| crystal | space group | theory | lattice constant a [Å] | density [g/cm³] | mean distance to the nearest neighbour [Å] | measured |
|---|---|---|---|---|---|---|
| MgIn3 | Pm-3m, #221 | PBEsol | 4.571 | 6.410 | 3.232 | a = 4.6 Å (L1_2 (AuCu3 type)) |